| Compound | Symmetry | System | Functional | Result |
|---|---|---|---|---|
| WGeSi | I4mm | neutral W vacancy, 27-atom cell | PBE | mean outward shift of the defect site's first shell of neighbours -0.024 Å; largest shift of a host atom 0.106 Å |
| InGa2Al2As5 | Cm, monoclinic | - | PET-OMAD-S (machine-learned potential) | bulk modulus 62 GPa |